formula	functional	shear elastic modulus [GPa]	modulus of elasticity in tension [GPa]	lab value
D8m pentavanadium trisilicide	DFT-r2SCAN	130	323	shear modulus = 101 GPa, Young's modulus = 257 GPa (D8m)